Computed values

GGA-PBEsol gives tetragonal Zr4H3F (space group I-42m) (remark: doubtful: the cell and its end members may not have kept one structure) an excess enthalpy over a mechanical mixture of P42/mmc ZrH and P42/mmc ZrF of -14.08 meV/atom.